Computed values

- 4H-SiC, Mg_Si-Sc_Si, 4H polytype, charge 0, spin 3/2, on the hexagonal site of Si and the quasi-cubic site of Si, about Cs symmetry, nucleus: C with 3 Si at 1.88 to 1.89 Å and 1 Mg at 2.12 Å, 3.55 Å from the atom with the most spin: r2SCAN on HSE06 geometries (remark: the ground state is unsure; in a test radical the isotropic part was over 25% off the all-electron value) carbon-13 contact hyperfine coupling 23.6 MHz, ¹³C anisotropic hyperfine parameter b (A∥ = a + 2b) 14.1 MHz